formula	space group	case	functional	cell volume per atom [Å^3/atom]
In₂AlGaAs₂Sb₂	No. 6	-	r²SCAN	29
Ag₂Zr₂Zn	No. 139	-	GGA-PBEsol	18
TiRh₅	No. 65	uniaxially strained by -2% along [001]	GGA-PBEsol	14
TiIrRuCu	No. 47	-	GGA-PBEsol	13
In₂Ga₂PAs₃	No. 156	at 2 GPa	HSE	24
Rb₃TlCl₄	No. 139	+3% isotropic strain within the (100) plane	r²SCAN+SOC	37
Ba₂SrPbSe₄	No. 10	+1.5% isotropic strain within the (001) plane	r²SCAN	34
PbZn₃S₂Te₂	No. 160	-	vdW-DF-cx	26
Hf₂V₂CN₃	No. 25	-	GGA-PBEsol	10
ScPtNiCu	No. 47	-	r²SCAN	14
VPd2Ag	P4/mmm	-	r²SCAN	15
LuCo₂B₂	No. 70	-	r²SCAN	11
LaMoN₃	No. 26	-	r²SCAN-L	14
AgGeSb	No. 216	-	PET-OMAD-S (machine-learned potential)	23
LaYIn₂Sc₄Te₄	No. 107	-	AM05	26
MgCdHg₂Se₄	No. 121	-	LDA	27